DFT results

* ZnCd<sub>2</sub>S<sub>3</sub> (Cc): HSE06 theoretical band gap 2.44 eV
* orthorhombic Ba<sub>2</sub>SiO<sub>4</sub> (Pnma): DD-r²SCANH with spin-orbit coupling theoretical band gap 7.96 eV
* ZnPr<sub>2</sub>BaO<sub>5</sub> (I4/mcm): HSE06 (remark: 4f levels left out) theoretical band gap 4.49 eV
* Sr2Zn2As3 (C2/m): HSE06 theoretical band gap 0.66 eV
* CaZrGe2O7 (C2/c): HSE06 theoretical band gap 6.04 eV
* CaF2 (Pnma): r2SCAN theoretical band gap 8.73 eV [measured: CaF2 (fluorite, Fm-3m): band gap = 12.0 eV]
* Mo<sub>7</sub>PdSe<sub>16</sub> (P1): HSE06 theoretical band gap 0.72 eV
* Sn<sub>2</sub>InBr<sub>5</sub> (I4/mcm): r2SCAN theoretical band gap 2.51 eV
* La<sub>2</sub>Se<sub>3</sub>O<sub>9</sub> (Pnma): HSE06 theoretical band gap 5.05 eV
* Bi<sub>2</sub>PbS<sub>4</sub> (R-3m): r²SCAN+rVV10 theoretical band gap 1.06 eV
* SrK<sub>2</sub>P<sub>4</sub>O<sub>12</sub> (I-4): HSE06 theoretical band gap 7.64 eV
* Mo<sub>5</sub>Tl<sub>4</sub>O<sub>17</sub> (P-1): HSE06 theoretical band gap 3.26 eV